First-principles data

transition-state theory on optB88-vdW//r2SCAN+rVV10 run on β-Si3N4(0001) slab carrying 6.0 OH and 6.0 NH surface groups per nm², reaction O-H* + MoCp2H2 → O-MoH2(C5H5)* + CpH (MoCp2H2 = bis(cyclopentadienyl)dihydridomolybdenum), 1.50 nm² cell, gas at 10 Pa (remark: r2SCAN+rVV10 missed its lab check on sticking probabilities; the slab has a lower form) finished: log10 of the net rate per site in s⁻¹, ignoring competing reactions (150 °C) = -8.0, log10 of the net rate per site in s⁻¹, ignoring competing reactions (250 °C) = -6.7, log10 of the net rate per site in s⁻¹, ignoring competing reactions (350 °C) = -5.8, log10 of the net rate per site in s⁻¹, ignoring competing reactions (450 °C) = -5.1
ωB97M-V//ωB97X-D3(BJ) run on gas-phase dissociative ionization e⁻ + i-C3F7CN → CF3CFCN⁺ + CF3 + 2 e⁻, parent molecule: heptafluoroisobutyronitrile finished: thermochemical threshold energy at 0 K = 13.68 eV
r2SCAN run on amorphous phase of In-Ga-Zn-O with 1:1:2 cation stoichiometry, O atom (of a hydroxyl; neighbours Ga at 1.93 Å (which has 4 O), Zn at 2.06 Å (4 O), Zn at 2.23 Å (5 O); H at 0.995 Å; 0.99 Å from the defect) at an O vacancy holding two H (charge +2; as one H on metal and a hydroxyl; the missing O was bonded to 1 In, 1 Ga and 2 Zn; nearest metals In at 2.0 Å, Zn at 2.2 Å, Zn at 2.4 Å, Ga at 2.6 Å and Zn at 3.5 Å) (remark: such values missed their lab check; a learned potential made the glass; includes a lasting rearrangement of the glass) finished: quadrupole coupling C_Q of ¹⁷O = -4.78 MHz, field-gradient asymmetry η = 0.49
scalar-relativistic Hartree-Fock run on an isolated pair of neutral Sb and I atoms, lowest electronic state found, relative to the separate atoms (remark: not checked against measurements) finished: interaction energy (0.35 Å apart) = 9786.4 eV, interaction energy (0.4 Å apart) = 6872.0 eV, interaction energy (0.45 Å apart) = 4978.9 eV, interaction energy (0.5 Å apart) = 3690.3 eV, interaction energy (0.6 Å apart) = 2091.3 eV, interaction energy (0.7 Å apart) = 1243.2 eV
r2SCAN run on wurtzite-structure GaN with 8.33% of its cation sites occupied by Gd, (0001) film at -3% biaxial strain, one quasi-random Ga44Gd4N48 cell, uniform polarization reversal through the layered hexagonal structure (remark: not checked against measurements) finished: switching barrier = 570.1 meV per formula unit, energy of the reversed state relative to the start, with the dopants left in place = 0.3 meV per formula unit
B2GP-PLYP-D3(BJ)//ωB97X-D3(BJ) run on the gas-phase dissociative ionization e⁻ + TaO(NH2)3 → Ta(NH2)3 + O⁺ + 2 e⁻ (remark: not checked against measurements) finished: thermochemical threshold energy at 0 K = 22.17 eV
PBE0-D3(BJ)/SMD//B3LYP-D4 run on the aqueous reaction CH3C(O)OOH + H13FSi9 (SMILES F[Si]12[SiH2][SiH]3[SiH2][SiH]([SiH2][SiH]1[SiH2]3)[SiH2]2) → CH3COOH + H13FOSi9 (SMILES F[Si]12O[SiH]3[SiH2][SiH]([SiH2][SiH]([SiH2]3)[SiH2]1)[SiH2]2), undissociated molecules at 1 mol/L in pure water, no explicit solvent (remark: checked against only a few measurements) finished: Gibbs energy of reaction at 25 °C = -482.2 kJ/mol
transition-state theory on rev-vdW-DF2//r2SCAN+rVV10 run on wz-CoO(0001) with 5.7 bridging OH nm⁻², as a model of the native oxide on cobalt, reaction MoCl5 → MoCl4* + Cl* at a full inhibitor layer of acetylacetone (enol) (bound by Hacac + OH* → C5H7O2* + H2O; 2.8 per nm²), 1.40 nm² cell, gas at 10 Pa (remark: not checked against measurements; a higher saddle may lie on the way; from a constrained structure, not a true saddle; its electronic state is in doubt; other bonds change too; the product can fall back, so it assumes a further step that takes 1 s; this method nearly closes the oxide's gap; with estimated vibrations) finished: log10 of the net rate per site in s⁻¹, ignoring competing reactions (250 °C) = -4.8, log10 of the net rate per site in s⁻¹, ignoring competing reactions (400 °C) = -3.6, log10 of the net rate per site in s⁻¹, ignoring competing reactions (550 °C) = -2.9
HSE06 run on corundum (aluminum(III) oxide), defect pair of a C atom occupying an Al lattice site and a F atom occupying an O lattice site, in its lowest form at each charge (remark: the supercell may bias an open shell's anisotropy; not checked against measurements) finished: change in formation energy at a hydrostatic volume change of -1.5% (charge +1, Fermi level at the valence band top) = -1 meV, change in formation energy at a hydrostatic volume change of +1.5% (charge +1, Fermi level at the valence band top) = -10 meV, change in formation energy at -2% biaxial strain in the (001) plane (charge +1, Fermi level at the valence band top) = -274 meV, change in formation energy at -1% strain under uniaxial stress along [100] in the most favourable orientation (charge +1, Fermi level at the valence band top) = -56 meV, change in formation energy at +1% strain under uniaxial stress along [100] in the most favourable orientation (charge +1, Fermi level at the valence band top) = 65 meV
ωB97M-V//r2SCAN+rVV10 run on adsorbate-free β-Ga2O3(010), reaction GaCl3* + pyridine(g) → GaCl3(py)* (py = pyridine) at a top Ga atom (originally bonded to 3 O), 1.37 nm² cell (remark: not checked against measurements; a state may be metastable; the surface is metastable, as it has a lower form) finished: reaction energy of the ligand's uptake = -0.95 eV
B2GP-PLYP-D3(BJ)//ωB97X-D3(BJ) run on gas-phase dissociative electron attachment e⁻ + HfCpBr3 → HfCpBr2 + Br⁻ (remark: not checked against measurements) finished: thermochemical threshold energy at 0 K = 1.24 eV
r2SCAN+rVV10//rev-vdW-DF2 run on adlayer of iPr-dad on Si-terminated CoSi2(111), 1.49 nm² cell, iPr-dad: 1,4-diisopropyl-1,4-diazabutadiene (remark: not checked against measurements; a forced packing, past saturation) finished: mean adsorption energy per adsorbate (negative if bound) (2.7 per nm²) = -1.39 eV, mean adsorption energy per adsorbate (negative if bound) (3.4 per nm²) = 0.84 eV